First-principles data

Task: estimate the HSE06 on r2SCAN geometries result for an O atom (bonded to 1 In, 1 Ga and 1 Zn; 3.40 Å from the defect) at interstitial H (charge -1; as a hydroxyl; nearest metals In at 2.6 Å, In at 2.7 Å, In at 2.9 Å, Ga at 3.1 Å and In at 3.3 Å) in low-density amorphous InGaZnO4 (5.53 g/cm³) (remark: such values missed their lab check; a learned potential made the glass; metals trap two of the electrons, and in HSE06 such forms are almost never as stable as charge +1).
Answer: electric quadrupole coupling constant C_Q of the O-17 nucleus -5.33 MHz